First-principles data

We ran transition-state theory on rev-vdW-DF2//r2SCAN+rVV10 on bis(ethylcyclopentadienyl)ruthenium adsorbed on a full inhibitor layer of (dimethylamino)trimethylsilane (bound by SiMe3(NMe2) → SiC5H14N* + ½ H2; 1.9 per nm²), less one molecule per cell, on bare ruthenium(0001) (surface cell area 1.57 nm², p = 10 Pa) (remark: not checked against measurements; with estimated vibrations) and found that its log₁₀ of the equilibrium fractional surface coverage of the undissociated molecule at 250 °C, reactions excluded is -5.9.
When MoOCl4 adsorbed on chlorinated monoclinic HfO2(-111) slab with a terminal Cl density of 2.3 nm⁻² and a bridging Cl density of 6.9 nm⁻² (surface cell area 1.31 nm², p = 10 Pa) is calculated with transition-state theory on optB88-vdW//r2SCAN+rVV10 (remark: not checked against measurements; includes the strain of a crowded layer), the log₁₀ of the equilibrium fractional surface coverage of the undissociated molecule at 250 °C, reactions excluded is -6.9.
When acetone adsorbed on amorphous Al2O3 with 7.2×10¹⁴ OH/cm² (surface cell area 1.11 nm², p = 10 Pa) is calculated with transition-state theory on optB88-vdW//r2SCAN+rVV10 (remark: not checked against measurements; includes a surface proton's move; one patch of a glass that a learned potential made; the slab has a lower form), the log₁₀ of the equilibrium fractional surface coverage of the undissociated molecule at 250 °C, reactions excluded is -3.6.
We ran transition-state theory on rev-vdW-DF2//r2SCAN+rVV10 on MoF6 adsorbed on a full inhibitor layer of acetic acid (bound by AcOH → C2H3O2* + ½ H2; 7.4 per nm²), less one molecule per cell, on bare W(110) (1.48 nm² cell, gas at 10 Pa) (remark: not checked against measurements; each molecule is taken to wait as the bound ion; the adsorbed precursor is ionized, so this holds only at about one per cell; with estimated vibrations) and found that its log₁₀ of the equilibrium fractional surface coverage of the undissociated molecule at 400 °C, reactions excluded is -0.6.
When HfCl4 adsorbed on a full inhibitor layer of aniline (bound by aniline → C6H6N* + H*; 1.4 per nm²), less one molecule per cell, on amorphous SiO2 dried to 1.4 free OH per nm², with strained Si atoms exposed (surface cell area 1.45 nm², p = 10 Pa) is calculated with transition-state theory on optB88-vdW//r2SCAN+rVV10 (remark: not checked against measurements; one patch of a glass that a learned potential made; the slab has a lower form; with estimated vibrations), the log₁₀ of the equilibrium fractional surface coverage of the undissociated molecule at 250 °C, reactions excluded is -1.0.
We ran transition-state theory on r2SCAN+rVV10 on bis(ethylcyclopentadienyl)ruthenium adsorbed on a full inhibitor layer of trichloro(propyl)silane (bound by Si(nPr)Cl3 → SiC3H7Cl2* + Cl*; 1.7 per nm²), less one molecule per cell, on clean TiN(100) (surface cell area 1.78 nm², p = 10 Pa) (remark: not checked against measurements; with estimated vibrations) and found that its log₁₀ of the equilibrium fractional surface coverage of the undissociated molecule at 250 °C, reactions excluded is -0.1.
When tetrakis(dimethylamido)hafnium adsorbed on wurtzite-phase ZnO(0001) hydroxylated to a coverage of 5.6 bridge-bonded OH per nm² (surface cell area 1.08 nm², p = 10 Pa) is calculated with transition-state theory on optB88-vdW//r2SCAN+rVV10 (remark: not checked against measurements; includes a rearrangement of the surface; the polar slab has an unscreened field), the log₁₀ of the equilibrium fractional surface coverage of the undissociated molecule at 250 °C, reactions excluded is 0.0.
We ran transition-state theory on optB88-vdW//r2SCAN+rVV10 on bis(ethylcyclopentadienyl)ruthenium adsorbed on a full inhibitor layer of hexafluoroacetylacetone (enol) (bound by Hhfac + NH2* → C5HO2F6* + NH3; 1.7 per nm²) on amorphous Si3N4 with 4.3 NH2 and 4.3 NH per nm² (1.16 nm² cell, gas at 10 Pa) (remark: not checked against measurements; one patch of a glass that a learned potential made; the slab has a lower form; with estimated vibrations) and found that its log₁₀ of the equilibrium fractional surface coverage of the undissociated molecule at 250 °C, reactions excluded is -6.5.
We ran transition-state theory on optB88-vdW//r2SCAN+rVV10 on Mo(CO)6 adsorbed on a full inhibitor layer of hexafluoroacetylacetone (enol) (bound by Hhfac → C5HO2F6* + ½ H2; 2.6 per nm²), less one molecule per cell, on bare molybdenum(110) (surface cell area 1.54 nm², p = 10 Pa) (remark: not checked against measurements; with estimated vibrations) and found that its log₁₀ of the equilibrium fractional surface coverage of the undissociated molecule at 250 °C, reactions excluded is -4.8.